Calculated properties

A Br atom (bonded to Al; accepting an H bond from O; one of 2 alike) of intact adsorbed AlBr3 on (101) surface of α-cristobalite SiO2 with a single-silanol density of 4.9 nm⁻² (surface coverage 0.61 nm⁻²) was studied in HSE06 ΔSCF on r2SCAN+rVV10 geometries (remark: its lab check passed, but had no case like this), where its binding energy Eb of the bromine 3d5/2 level with respect to the vacuum level of the surface without adsorbates (calibrated to one measured line) equals 75.19 eV.
A C atom (bonded to 3 H and N; one of 2 alike) of intact adsorbed HNMe2 on bare amorphous InGaZnO4 (coverage 0.86 per nm²) was studied in r2SCAN ΔSCF on r2SCAN+rVV10 geometries (remark: its lab check passed, but had no case like this; one small patch, and a learned potential made the glass), where its binding energy Eb of the carbon 1s level with respect to the vacuum level of the surface without adsorbates (calibrated to one measured line) equals 292.03 eV.
the CH3NCH2 adsorbate on W(110) was studied in r2SCAN+rVV10//rev-vdW-DF2 (remark: the same calculation in rev-vdW-DF2 missed its lab check), where its binding energy to the surface (negative if bound) equals -3.19 eV and its ΔE_form with CH4, NH3 and H2 gases as the energy reference equals 0.30 eV.
Within transition-state theory with Eckart tunneling on CCSD(T)//ωB97X-D3(BJ), the bimolecular gas-phase insertion step SiCl2 + TiF4 → Ti(SiCl2F)F3 (remark: the same calculation in ωB97M-V missed its lab check on rates; a lower saddle may exist; may be far slower at low pressure; its basis overbinds saddles with such heavy atoms, so the barrier is probably too low) is found to have a log10 of the high-pressure-limit rate constant (cm³ molecule⁻¹ s⁻¹) at 100 °C of -14.6, a log10 of the high-pressure-limit rate constant (cm³ molecule⁻¹ s⁻¹) at 200 °C of -14.5, a log10 of the high-pressure-limit rate constant (cm³ molecule⁻¹ s⁻¹) at 300 °C of -14.4 and a log10 of the high-pressure-limit rate constant (cm³ molecule⁻¹ s⁻¹) at 400 °C of -14.3.